At the transition-state theory on r2SCAN+rVV10 level, the reaction O-H* + HfCp(NMe2)3 → O-Hf(C5H5)(NMe2)2* + HNMe2 (HfCp(NMe2)3 = (cyclopentadienyl)tris(dimethylamido)hafnium) at a full inhibitor layer of 1-hexyne (bound by BuCCH + OH* → C6H9* + H2O; 5.0 per nm²) on amorphous HfO2 film surface with an areal OH density of 6.7/nm² (A = 1.19 nm², P = 10 Pa) (remark: not checked against measurements; from a constrained structure, not a true saddle; one patch of a glass that a learned potential made; the final products' energy is unknown; with estimated vibrations) shows a log10 of the net turnover frequency in s⁻¹ at 150 °C, neglecting competing reactions of -90.8, a log10 of the net turnover frequency in s⁻¹ at 250 °C, neglecting competing reactions of -74.8 and a log10 of the net turnover frequency in s⁻¹ at 350 °C, neglecting competing reactions of -63.9.